First-principles data

trigonal GaPO4 (10-12) covered by fcc Cu (110), coincidence cell 3 by r2SCAN+rVV10 (remark: this method failed a lab check: work of separation) → interfacial work of separation 1.57 J m-2
Pm-3m CoAl(110) on Pm-3m NiAl(110) by r2SCAN+rVV10 → interfacial work of separation 4.61 J m-2, d_min (film–substrate) 2.44 Å, contact potential difference Φ(film) − Φ(substrate) 0.0555 eV
F-43m InP(110) on Cmcm DyCl3(010) by r2SCAN+rVV10 → interfacial work of separation 0.183 J m-2, d_min (film–substrate) 3.45 Å, interface dipole potential 0.198 eV
rhombohedral CaCN2 (01-12) covered by cubic GaN (110) by r2SCAN+rVV10 → interfacial work of separation 0.972 J m-2, d_min (film–substrate) 2.06 Å, interface dipole potential 1.53 eV
I-42d AgInTe2(001) on P21/c ZrO2(11-1) by r2SCAN+rVV10 → interfacial work of separation 0.479 J m-2, d_min (film–substrate) 2.07 Å, interface dipole potential 0.678 eV
hexagonal MoTe2 (0001) covered by TiSi2-type RuAl2 (001) by r2SCAN+rVV10 → interfacial work of separation 0.873 J m-2, d_min (film–substrate) 2.71 Å, interface dipole potential 0.200 eV
4H SiC (11-20) covered by α-Th (110), coincidence cell 3 by r2SCAN+rVV10 (remark: this method failed a lab check: work of separation) → interfacial work of separation 2.70 J m-2
rhombohedral Al2O3 (01-12) covered by orthorhombic P2O5 (100) by r2SCAN+rVV10 → interfacial work of separation 0.358 J m-2, d_min (film–substrate) 1.92 Å, interface dipole potential -0.807 eV
CrB-type NiB (110) covered by monoclinic ZrTe3 (001) by r2SCAN+rVV10 → interfacial work of separation 1.60 J m-2, d_min (film–substrate) 2.50 Å, contact potential difference Φ(film) − Φ(substrate) 0.0171 eV
orthorhombic SrBi2Ta2O9 (100) covered by B2 HoRh (100) by r2SCAN+rVV10 (remark: this method failed a lab check: work of separation) → interfacial work of separation 3.17 J m-2
orthorhombic Ru5Si3 (100) covered by cubic Laves phase ScNi2 (111) by r2SCAN+rVV10 → interfacial work of separation 4.59 J m-2, d_min (film–substrate) 2.27 Å, contact potential difference Φ(film) − Φ(substrate) -0.908 eV
tetragonal AlInP2 (100) [zincblende (110)] covered by chalcopyrite MgGeAs2 (110) by r2SCAN+rVV10 → interfacial work of separation 1.81 J m-2, d_min (film–substrate) 2.37 Å, interface dipole potential -0.319 eV